According to MACE-MPA-0 (machine-learned potential), ordered Sn₀.₂₅Si₀.₂₅Ge₀.₅O₂ (space group C2/c) has an E_f of -1.98 eV atom⁻¹.

At the PET-OMat-S (machine-learned potential) level, W₂MoS₄Se₂ (space group Cm) (remark: doubtful: it includes the strain energy of another functional's geometry) shows an E_f of -0.73 eV atom⁻¹.

As measured, ZnS (phase not stated) has a formation enthalpy of -48.5 kcal/mol (298 K). At the PET-OMat-S (machine-learned potential) level, wurtzite zinc sulfide (starting from the wurtzite structure) shows an E_f of -0.82 eV atom⁻¹.

At the rev-vdW-DF2 level, CdGe₃Cu₂O₆ (space group P4mm) shows an E_f of -0.89 eV atom⁻¹.

At the MACE-MPA-0 (machine-learned potential) level, CaOsS3 (space group I4/mcm) shows an E_f of -0.71 eV atom⁻¹.

At the PBE level, TbMn₂OsB₄ (space group Cmcm) shows an E_f of -0.30 eV atom⁻¹.

According to rSCAN, Sn₂PbSi (space group R3m) has an E_f of 0.22 eV atom⁻¹.

According to SCAN, magnesium germanium nitride (space group P3m1) (remark: doubtful: it includes the strain energy of another functional's geometry) has an E_f of -0.49 eV atom⁻¹.